DFT results

With r2SCAN on HSE06 geometries, we obtain for antisite B on the N sublattice in c-boron nitride (charge +1, spin 1/2, about Cs symmetry, nucleus: B with 3 B at 1.60 to 1.73 Å, part of the defect and with the most spin) (remark: the ground state is unsure; in a test radical the isotropic part was over 25% off the all-electron value) an isotropic ¹¹B hyperfine coupling a of 36.9 MHz and an axial ¹¹B hyperfine coupling b (A∥ = a + 2b) of 36.9 MHz.